Computed values

We ran r2SCAN on Ba3Pt2Au in Cmmm and found that its stiffness matrix element C11 is 66.7 GPa, its stiffness matrix element C12 is 38.0 GPa, its stiffness matrix element C13 is 29.6 GPa, its stiffness matrix element C22 is 71.9 GPa, its stiffness matrix element C23 is 31.4 GPa and its stiffness matrix element C33 is 78.3 GPa.
We ran r2SCAN on rhombohedral La2MgRuO6 in R-3 and found that its Vzz(O) is 5.09 ×10²¹ V/m², its O-site field-gradient asymmetry parameter is 0.24, its absolute value of the nuclear quadrupole coupling constant of oxygen is 3.15 MHz and its highest nuclear quadrupole resonance frequency of oxygen is 0.934 MHz.
We ran r2SCAN on recoil-free γ-ray resonance absorption by tin-119 in tetragonal Pt15ZnSn4 in P4/mmm and found that its ⟨δ⟩ relative to CaSnO3 or SnO2 is 1.43 mm/s.
When Cs3FeO3 in P21/c is calculated with r2SCAN+U, the mean net atomic charge of Cs from Bader analysis is 0.80 e, the mean net atomic charge of Fe from Bader analysis is 1.68 e and the mean net atomic charge of O from Bader analysis is -1.36 e.
We ran r2SCAN on Ag5Au4Al in P-1 and found that its ρλ along the worst axis is 12.7 ×10⁻¹⁶ Ω m².
When Ni5Pt3 in P4/mmm is calculated with r2SCAN, the absorption cross section per unit volume of a small sphere in water from 400 to 700 nm is 14 μm²/μm³ and the absorption cross section per unit volume of a small sphere in water from 700 to 1350 nm is 2.9 μm²/μm³.
We ran r2SCAN on orthorhombic La3Ag in Imm2 and found that its imaginary part of the interband dielectric function at 0.5 eV is 153, its imaginary part of the interband dielectric function at 0.75 eV is 87, its imaginary part of the interband dielectric function at 1 eV is 46, its imaginary part of the interband dielectric function at 1.25 eV is 37, its imaginary part of the interband dielectric function at 1.5 eV is 35 and its imaginary part of the interband dielectric function at 2 eV is 18.
We ran r2SCAN+rVV10 on rhombohedral NpIClF in R3m and found that its Vzz(I) is 5.25 ×10²¹ V/m², its I-site field-gradient asymmetry parameter is 0.00, its absolute value of the nuclear quadrupole coupling constant of iodine is 87.3 MHz, its highest nuclear quadrupole resonance frequency of iodine is 26.2 MHz, its Vzz(Cl) is 0.23 ×10²¹ V/m² and its Cl-site field-gradient asymmetry parameter is 0.00.
We ran r2SCAN on trigonal ordered Ba3Sr0.25Ca0.75Ru2O9 in P-3m1 and found that its computed VBM–CBM gap is 1.38 eV.
When triclinic SnSeCl in P-1 is calculated with r2SCAN+rVV10, the formation energy from the elements is -0.74 eV/atom.
We ran HSE06 on monoclinic AuSc4Se3 in P2/c and found that its computed VBM–CBM gap is 0.00 eV.
When monoclinic Rb3NpSe4 in P2/c is calculated with r2SCAN+rVV10 shifted to the HSE06 gap, the computed excess of the optical onset over the energy gap is 0.08 eV, the lowest photon energy with direct absorption coefficient α_dir ≥ 10 μm⁻¹ is 1.13 eV, the absorption coefficient at 589 nm from direct transitions is 12 per μm and the η_max of an ideal 0.5 μm thick solar cell (direct transitions only) is 28.6 %.
When tetragonal CaSc4Ni5 in P4/mmm is calculated with r2SCAN, the ρλ along the worst axis is 19.4 ×10⁻¹⁶ Ω m².
When tetragonal Nb8In in I4/mmm is calculated with r2SCAN, the DOS at the Fermi level is 0.98 per eV per atom.
When monoclinic BiSnF5 in Cm is calculated with HSE06, the computed direct band gap is 4.52 eV, the computed Eg (with SOC) is 3.51 eV and the computed SOC-corrected minimum direct gap is 3.63 eV.
We ran r2SCAN+rVV10 on C7H8Cl2O4 in C2 and found that its D_calc is 1.64 g cm⁻³.